1. niobium tungsten silicide NbWSi₄, (010) surface slab, about 12 Å thick ({001} on the underlying tetragonal axes), with As for the outermost Si: r2SCAN meta-GGA WF 4.9 eV
2. PdTe2 (Pa-3), (111) surface, 7.6 Å film: HSE06 hybrid DFT WF 4.9 eV
3. rock-salt LaP, (001) surface, 9.1 Å film: DFT (PBE) WF 3.7 eV
4. HfTe5 (Cmcm), sheet, 1 layer: DFT (PBEsol) WF 4.3 eV
5. C, F substituting for C in a sheet, 1 in 32: DFT (PBEsol) WF 4.9 eV
6. gallium antimonide GaSb (I4̄m2), (100) surface, 13.6 Å film: DFT (PBE) WF 4.2 eV; vs measured: GaSb (F-43m): work function 4 eV (single crystal, (100) face, p-type)
7. tistarite (Ti₂O₃), (0001) surface, 6.9 Å film: DFT (PBEsol) WF 3.1 eV; vs measured: Ti2O3 (R-3c): work function 3.9 eV (single crystal, (10-12) face, UHV cleaved)
8. Bi₂Sb₂S₃Te₃, P_S center (next to 3 Sb) in a sheet, 1 in 6: PBE+D3(BJ) (remark: doubtful) WF 5.3 eV
9. Fe₃Co₂Ni intermetallic (P4/mmm), (110) surface, 6.1 Å film: DFT (PBE) WF 4.8 eV
10. Hf4AuCu (C2/m), (100) surface, 11.4 Å film: DFT (PBE) WF 4.0 eV
11. tantalum niobium phosphide TaNbP₂ (Imm2), (010) surface, 5.0 Å film: DFT-LDA WF 4.6 eV
12. titanium palladium silicide TiPdSi₂ (Pmn2₁), (010) surface, 11.4 Å film: DFT (PBEsol) WF 4.7 eV
13. MgZn intermetallic, (100) surface slab, about 8 Å thick ({11-20} on the underlying hexagonal axes), with In for the outermost Mg: AM05 WF 3.8 eV
14. nickel indium antimonide Ni₂InSb (Pmn2₁), (100) surface, 7.7 Å film: DFT (PBEsol) WF 4.6 eV
15. alpha-MoSi2 (I4/mmm), (001) surface, 7.8 Å film: DFT-LDA WF 4.5 eV; vs measured: MoSi2 (I4/mmm): work function 4.73 eV
16. tantalum tin sulfide TaSnS₄, 2D sheet: DFT (PBE) WF 5.5 eV